At the DFT (r2SCAN) level, Mo6ZnSi (molybdenum zinc silicide) (space group Pm-3) shows a resistivity at 300 K of 22.4 μΩ cm.

According to DFT (PBEsol), BaLaAuO4 (barium lanthanum gold oxide) (space group I4mm) has a volume of 15.7 Å³/atom.

At the r2SCAN+D3(BJ)-ATM level, Hf2Pd2LiAg (space group Amm2) shows a formation energy of -0.42 eV/atom.

At the rVV10 level, CdHg3O4 (cadmium mercury oxide) (space group Pm) (under biaxial strain of -2% in the (010) plane) shows a lowest optical phonon at the zone centre (negative if imaginary) of -79.63 cm⁻¹.

According to AM05, K2Ag2SeTe (space group P-6m2) (remark: doubtful: it includes the strain energy of another functional's geometry) has a formation energy of -0.61 eV/atom.

At the DFT (r2SCAN) level, LuNiF6 (space group R-3) (on the lattice of LuRhF6) shows a magnetic moment of 0.38 μB/atom.

At the DFT (r2SCAN) level, Lu2AlGaW2O12 (space group P-3) (remark: doubtful) shows a hole mass (harmonic mean over directions) of 2.224 m_e.

According to DFT (r2SCAN), CaHfGeO5 (space group C2/c) (+3% (001) biaxial strain, out-of-plane dimension fixed) has a static dielectric constant of 19.2.